Calculated properties

MACE-MPA-0+D3(BJ) (machine-learned potential) predicts that C5Si4Sn in P3m1 (+1.5% biaxial strain parallel to (11-20), zero out-of-plane strain) has a strain energy of 7.667 meV atom⁻¹ and a mean in-plane normal stress in the tension-positive convention of 6.970 GPa.